Computed values

## organosilicate glass (SiCOH) with two methyl groups to three Si (modelled as Si27C18O45H54), one CO molecule, at one cell's bottleneck, centred 1.86 Å from the nearest atom of the undisturbed glass, closest contact O to H 2.24 Å
transition-state theory on r2SCAN+rVV10 results
remark: not checked against measurements; the glass is a bond-switching model; uncertain by an order of magnitude or more; a real film may be far more permeable
base-10 logarithm of the gas permeability of that cell in mol/(m·s·Pa) at 25 °C in the dilute limit: -24.0
base-10 logarithm of the gas permeability of that cell in mol/(m·s·Pa) at 200 °C in the dilute limit: -20.7
base-10 logarithm of the gas permeability of that cell in mol/(m·s·Pa) at 400 °C in the dilute limit: -19.0

## gas-phase RuCl₂(CO)₃ + Si₂H₆ silylation product complex before separation into Ru(SiH₃)Cl(CO)₃ and SiH₃Cl, singlet
ωB97X-D3(BJ) results
entropy difference ΔS vs. free reactants (298 K, 1 bar): -164.6 J/(mol K)
internuclear distance R(Ru–Si) of the additional bond between the two reactant fragments: 2.90 angstrom
MBO of the extra Ru–Si bond between the two reactants: 0.23
internuclear distance R(Ru–H) of the additional bond between the two reactant fragments: 1.81 angstrom
MBO of the extra Ru–H bond between the two reactants: 0.29
total Hirshfeld charge of the reactant 1 fragment: -0.01 e

## unsupported 6-cation-layer Hf$_{0.5}$Zr$_{0.5}$O$_{2}$ (100) slab cleaved from the monoclinic P21/c phase, Hf/Zr alternating plane by plane, after adsorption of 2 HF per side per 27 Å² cell
HSE06 on r2SCAN+rVV10 geometries results
remark: not checked against measurements; sensitive to the arrangement of H; the k-mesh can miss a band edge
bulk-referenced electron affinity (average of the two surfaces): 3.41 eV

## wurtzite GaN doped with 8.33% Y on the cation sites, (0001)-oriented film at 0% biaxial strain, single Ga$_{44}$Y$_{4}$N$_{48}$ special quasirandom structure, monodomain
r2SCAN+rVV10 results
remark: not checked against measurements
piezoelectric modulus e$_{33}$: 1.13 C m⁻²
piezoelectric modulus e$_{31}$: -0.52 C m⁻²
piezoelectric modulus e$_{15}$: -0.32 C m⁻²
effective e$_{31}$ of a clamped film: -0.89 C m⁻²

## gas-phase reaction Hf(CH3O)3Cp + cyclo[OSiH2OSiH2] → Hf(OSiH2OSiH2OCH3)(CH3O)2Cp, second reactant: a molecular model of a siloxane ring of two Si; surface modeled: silica
ωB97M-V//ωB97X-D3(BJ) results
remark: not checked against measurements
enthalpy of reaction at 298 K: -169.2 kJ/mol
Gibbs free energy change for the reaction at 100 °C and 1 bar: -101.0 kJ/mol
Gibbs free energy change for the reaction at 200 °C and 1 bar: -82.3 kJ/mol
Gibbs free energy change for the reaction at 300 °C and 1 bar: -63.7 kJ/mol
Gibbs free energy change for the reaction at 400 °C and 1 bar: -45.2 kJ/mol

## neutral Nb atom interacting with a neutral Re atom in vacuum, lowest-lying state found, unrestricted orbitals
scalar-relativistic MP2 results
remark: less sure, as one determinant describes the pair poorly; unlike r2SCAN's
excess of α over β electrons at an interatomic distance of 2 Å: 2

## adsorbate-free Cu(100) surface, ordered monolayer of the carboxylic acid C9H18O2 (R-COOH → RCOO* + ½ H2, R = octyl), Γ = 3.94 molecules nm⁻², 1/cell
r2SCAN+rVV10 on rev-vdW-DF2 geometries results
remark: this kind of calculation missed its lab check; such changes were mostly too negative
Φ$_{coated}$ − Φ$_{uncoated}$: -0.92 eV

## monoclinic P21/c HfO$_{2}$ doped with 9.38% Ce on the cation sites, zero pressure, one Hf$_{29}$Ce$_{3}$O$_{64}$ SQS
r²SCAN results
shortest lattice parameter of the pseudocubic cell: 5.165 angstrom
intermediate pseudocubic lattice constant: 5.206 angstrom
max(a$_{pc}$, b$_{pc}$, c$_{pc}$): 5.346 angstrom

## P42/nmc tetragonal HfO$_{2}$, Fe on 12.5% of cation sites, compensating O vacancies on 3.12% of O sites, zero pressure, one Hf$_{28}$Fe$_{4}$O$_{62}$ SQS
GGA-PBEsol results
remark: not checked against measurements; the tetragonal cell is distorted, and is tetragonal only on average
shortest lattice parameter of the pseudocubic cell: 5.037 angstrom
intermediate pseudocubic lattice constant: 5.073 angstrom
max(a$_{pc}$, b$_{pc}$, c$_{pc}$): 5.110 angstrom

## additional iridium atom in the amorphous Ta$_{2}$N matrix, relaxation started from the biggest holes in the network, averaged over sites
PBEsol on r2SCAN geometries results
remark: the same calculation in r2SCAN missed its lab check; a learned potential made the glass; other atoms move most in some hops; single hops understate the barrier to diffusion
lowest barrier for a single hop: 1.52 eV
solution energy at the easiest hop's saddle against bulk Ir: 0.80 eV

## amorphous Ga-Zn-O with Ga:Zn = 1:2, O atom (bonded to 1 Ga and 3 Zn; 2.81 Å from the defect) at interstitial H (charge +1; as a hydroxyl; nearest metals Zn at 2.5 Å, Zn at 2.5 Å, Zn at 2.7 Å, Zn at 2.9 Å and Zn at 3.2 Å)
r²SCAN results
remark: such values missed their lab check; a learned potential made the glass; includes a lasting rearrangement of the glass
¹⁷O quadrupolar coupling constant C_Q: 3.50 MHz
electric-field-gradient (EFG) asymmetry η: 0.26

## polar orthorhombic (Pca21) HfO2 with La on 6.25% of the cation sites and compensating vacancies on 1.56% of the O sites, (111) film at -3% biaxial strain, one quasi-random Hf30La2O63 cell, single domain, axis 1 the long one and 3 along the polarization as counted from fluorite
r2SCAN+rVV10 results
remark: not checked against measurements
piezoelectric modulus e$_{33}$: -1.94 C m⁻²
piezoelectric modulus e$_{31}$: -1.10 C m⁻²
piezoelectric modulus e$_{32}$: -1.78 C m⁻²
piezoelectric modulus e$_{15}$: -0.09 C m⁻²
piezoelectric modulus e$_{24}$: 0.73 C m⁻²

## hexagonal LaGaBi$_{2}$ (P6/mmm), geometry optimized at the r²SCAN level
LAK + Boltzmann transport with a constant mean free path results
remark: the same calculation in r2SCAN missed its lab check; without dispersion, so weakly bound layers or chains may lie too far apart; so anisotropic that a polycrystal's value can lie far from the mean
apparent carrier conc. n$_{Hall}$ at 295 K (from magnitude of avg. R$_{H}$): 0.694 ×10²² cm⁻³
Hall mobility μ$_{H}$ at 295 K per nanometer of mean free path: 2.80 cm² V⁻¹ s⁻¹

## AlN(10-10), with one NH2 on each top Al and one H on each top N, Si atom (in C3H9Si; bonded to 3 C, and to N of the surface) of the adsorbed product of the step N-H* + SiMe3(NMe2) → N-SiMe3* + HNMe2, coverage 1.08 per nm²
HSE06 ΔSCF on r2SCAN+rVV10 geometries results
remark: not checked against measurements; the product may have lower forms
Si 2p3/2 XPS chemical shift vs. Si bonded to N and 3 C in gas-phase DMATMS: -1.20 eV

## P42/nmc tetragonal ZrO$_{2}$, Lu on 18.8% of cation sites, compensating O vacancies on 4.69% of O sites, zero pressure, one Zr$_{26}$Lu$_{6}$O$_{61}$ SQS
HSE06 on r2SCAN+rVV10 geometries results
remark: not checked against measurements; the polar phase is strongly distorted; nearer to cubic than to tetragonal
highest occupied level relative to that of the polar Pca2_1 phase, aligned at the anions: -0.01 eV
CBM relative to the polar Pca21 phase's CBM, anion-aligned: 0.28 eV

## cubic BP, Ge replacing B ($\mathrm{Ge_{B}}$), charge state +1, free-carrier scattering neglected, defect concentration 1 × 10²⁰ cm⁻³
HSE06 (partly with r2SCAN force constants) + T-matrix and Boltzmann transport results
remark: the same calculation in r2SCAN missed its lab check on dopants that give free carriers; from a small supercell, whose images affect the defect strongly
lattice contribution to thermal conductivity at 300 K including boundary scattering with L$_{b}$ = 20 nm: 27.9 W m⁻¹ K⁻¹
lattice contribution to thermal conductivity at 300 K including boundary scattering with L$_{b}$ = 100 nm: 62.3 W m⁻¹ K⁻¹
lattice contribution to thermal conductivity at 300 K including boundary scattering with L$_{b}$ = 1000 nm: 105 W m⁻¹ K⁻¹

## unsupported ultrathin film of rutile-phase GeO$_{2}$ (P42/mnm) consisting of 4 cation planes parallel to (110), 2×1 lateral supercell (A = 36 Å²), top and bottom surfaces each carrying 2 H$_{2}$O
one-shot HSE06 on r2SCAN+rVV10 orbitals and geometries results
remark: the same calculation in r2SCAN+rVV10 missed its lab check
γ$_{surf}$ (mean of both faces, relative to the crystal and free H2O at 0 K): -0.08 J m⁻²
adsorption energy per H$_{2}$O relative to the bare film (negative if favorable): -1.241 eV

## SiCl$_{2}$(CH$_{3}$)$_{2}$* → SiCl(CH$_{3}$)$_{2}$* + Cl* on Ir(111)
optB88-vdW//rev-vdW-DF2 results
remark: the same calculation in rev-vdW-DF2 missed its lab check
activation barrier relative to the adsorbed reactant: 0.55 eV
transition-state level on the energy profile, with the gas-phase reactant as zero: -0.11 eV

## the reaction CH3NH* → CH3N* + H* on Ni-terminated δ-Ni2Si(100) (axes b < a < c)
harmonic transition-state theory on RPBE//rev-vdW-DF2 results
log10 of the rate constant of the forward reaction in s⁻¹ at 200 °C: -1.9
log10 of the rate constant of the forward reaction in s⁻¹ at 300 °C: 0.8
log10 of the rate constant of the forward reaction in s⁻¹ at 400 °C: 2.6
log10 of the reverse rate constant in s⁻¹ at 300 °C, per site at unit coverages: 3.8

## α-Al$_{2}$O$_{3}$ (R$\bar{3}$c), P replacing O ($\mathrm{P_{O}}$)
HSE results
P–O nearest-neighbour bond length for charge +3: 1.65 angstrom
P off-site displacement, q = +3: 1.30 angstrom
P–O nearest-neighbour bond length for charge +1: 1.82 angstrom
P off-site displacement, q = +1: 0.40 angstrom
P–Al nearest-neighbour bond length for charge 0: 2.11 angstrom
P off-site displacement, q = 0: 0.18 angstrom

## pseudomorphic Ir on Cu(111)
GGA-PBEsol results
remark: the same calculation in r2SCAN+rVV10 missed its lab check on wetting
incremental formation energy per atom of layer 1 vs. unstrained bulk metal (negative values indicate wetting): 0.49 eV
areal energy cost of depositing the first monolayer from the bulk metal (negative if favorable): 1.44 J m⁻²
energy released per atom on forming the first monolayer from free gas-phase atoms (positive if exothermic): 7.88 eV
first-monolayer subsurface energy relative to the surface overlayer, per atom (negative if burial is favoured): 0.08 eV

## bare TiN(100), reaction [C4H9S]* + Ru(dmbd)(CO)3 → [C4H9S]Ru(dmbd)(CO)2* + CO (Ru(dmbd)(CO)3 = tricarbonyl(2,3-dimethylbutadiene)ruthenium) at a full inhibitor layer of butanethiol (bound by BuSH → C4H9S* + ½ H2; 5.6 per nm²), 1.78 nm² cell, gas at 10 Pa
transition-state theory on r2SCAN+rVV10 results
remark: not checked against measurements; from a constrained structure, not a true saddle; its electronic state is in doubt; the final products' energy is unknown; the reference layer relaxed to a lower form; with estimated vibrations
log10 of the site-normalised net rate (s⁻¹) at 150 °C, parallel reactions not considered: -59.2
log10 of the site-normalised net rate (s⁻¹) at 250 °C, parallel reactions not considered: -48.6
log10 of the site-normalised net rate (s⁻¹) at 350 °C, parallel reactions not considered: -41.3

## gas-phase dissociative ionization e⁻ + nBuOH → CH2CH2OH⁺ (rearranged) + C2H5 + 2 e⁻, parent molecule: 1-butanol
ωB97M-V//ωB97X-D3(BJ) results
thermochemical threshold E$_{th}$(0 K): 10.02 eV

## otherwise clean Si(001)-2×1, strained by +3.0% in its plane, reaction PH2* → PH* + H* (decomposition of an adsorbed fragment; the group's H moves to a surface Si atom that is two bonds from its site, and its P atom bonds to a surface Si atom that is two bonds from its site) at the two atoms of one dimer (Si-PH2 and Si-H), 2.51 nm² cell
RPBE//r2SCAN+rVV10 results
remark: not checked against measurements; a bare dimer is flat rather than buckled in some state; on this stretched face a flat dimer may be lower
ΔE$_{rxn}$, product at the best site found: -0.28 eV

## decomposition of surface-bound CNH$_{2}$ to NH$_{2}$* and a carbon adatom on Si-terminated C54 TiSi$_{2}$ (111)
harmonic transition-state theory on RPBE//rev-vdW-DF2 results
log10 of the rate constant of the forward reaction in s⁻¹ at 200 °C: 8.1
log10 of the rate constant of the forward reaction in s⁻¹ at 300 °C: 9.0
log10 of the rate constant of the forward reaction in s⁻¹ at 400 °C: 9.7

## the gas-phase dissociative electron attachment e⁻ + Hf(NMe2)(OMe) → Hf(OMe) + NMe2⁻
r2SCAN-D4//ωB97X-D3(BJ) results
remark: not checked against measurements
thermochemical threshold E$_{th}$(0 K): 3.18 eV

## reaction star-C4* → CCC* + C* on Al/Ir-terminated IrAl(110), star-C4: three bare carbon atoms around a fourth
RPBE//rev-vdW-DF2 results
remark: not checked against measurements
reaction energy with each species adsorbed separately: -0.62 eV

## clean (110)-oriented GaAs surface, reaction In (adatom) + Ga (top layer) → In (top layer) + Ga (adatom) (incorporation of an adatom), 1.35 nm² supercell
rev-vdW-DF2//r2SCAN+rVV10 results
remark: not checked against measurements
E$_{incorp}$ (negative if energetically favourable): 0.40 eV

## amorphous InGaZnO4, O atom (neighbours Ga at 1.88 Å (which has 4 O), Zn at 1.97 Å (4 O), In at 2.06 Å (4 O); 2.78 Å from the defect) at an O vacancy (charge +2; the missing O was bonded to 3 In and 1 Ga; nearest metals Ga at 2.1 Å, In at 2.3 Å, In at 2.4 Å, In at 2.5 Å and Zn at 3.1 Å)
r2SCAN ΔSCF results
remark: not checked against measurements; a learned potential made the glass; includes a lasting rearrangement of the glass; without the cell's charged background, about 0.2 eV higher per unit of positive charge
O 1s core-level binding energy shift relative to the O average in the defect-free film: 0.40 eV

## CdI2-type HfS$_{2}$, N replacing S ($\mathrm{N_{S}}$)
r2SCAN+rVV10 with HSE06 band edges results
remark: a further charge may be stable; this method missed its lab check
upper limit of the stable charge-state range: 0.00 e
lower end of the stable charge-state range: -1 e

## Co(tmeda)(C2H5)Cl adsorbed on Co(0001), tmeda: tetramethylethylenediamine
rev-vdW-DF2 results
remark: some starts fell apart, so it may be short-lived
shortest Co_ads–Co_surf distance: 2.28 angstrom
minimum adsorbate–surface C–Co distance: 2.14 angstrom
minimum adsorbate–surface H–Co distance: 1.76 angstrom
minimum adsorbate–surface Cl–Co distance: 2.35 angstrom
adsorbate Co–C bond length: 2.00 angstrom
adsorbate C–H bond length: 1.17 angstrom

## gas-phase reaction e + InH$_{3}$(AsH$_{3}$) → InH$_{3}$⁺ + AsH$_{3}$ + 2e (dissociative ionization, cation as a weakly bound fragment complex)
CCSD(T)//ωB97X-D3(BJ) results
remark: not checked against measurements
thermochemical threshold E$_{th}$(0 K): 9.92 eV